Calculated properties

Compound; Symmetry; Theory; Heat of formation [eV per atom]
Rb3Ce3NpS8; R-3m; r²SCAN+rVV10; -2.06
NaAg2HCl4; Fmm2; r2SCAN meta-GGA; -0.94
ZnGeAsP; R3m; r2SCAN meta-GGA; -0.21
Ba3PaF10; Cmcm; r2SCAN meta-GGA; -4.20
Sc4Pt3Zn; R-3m; r2SCAN meta-GGA; -1.10
BaMgAg2; Pmmn; r2SCAN meta-GGA; -0.22
Th2Zn17-type Gd2Co17; -; r2SCAN meta-GGA; -0.06
K4PuO5; P-1; r²SCAN+U; -2.19
Y2MnO2Se2; P-4m2; r2SCAN meta-GGA; -2.69
K2Tl(HF2)F4; P-1; r2SCAN meta-GGA; -2.37
WFe2; Fd-3m; r2SCAN meta-GGA; 0.14
C34H24N6O10Zn2; P-1; r²SCAN+rVV10; -0.30
C3H16N6O2S3; C2/c; r²SCAN+rVV10; -0.42
Sc5Ag4Au; P4/mmm; r2SCAN meta-GGA; -0.39
CaAuZn; Pnma; r2SCAN meta-GGA; -0.66
TlSr2ScO5; Ima2; r2SCAN meta-GGA; -2.67
InPuSnBr6; P-31c; r²SCAN+rVV10; -1.25
Nd3Co13B2; P6/mmm; r2SCAN meta-GGA; -0.08
Sr2GaAl2; C2/m; r2SCAN meta-GGA; -0.34
Sr2MgIr3Sb4; P-4m2; r2SCAN meta-GGA; -0.61
C7H19Cl2IrOP2; Pc; r²SCAN+rVV10; -0.38
NaBr7; P-1; r²SCAN+rVV10; -0.42
LaRuGeN; P4/nmm; r2SCAN meta-GGA; -0.90
KNa2AsO4; I-42m; r2SCAN meta-GGA; -1.89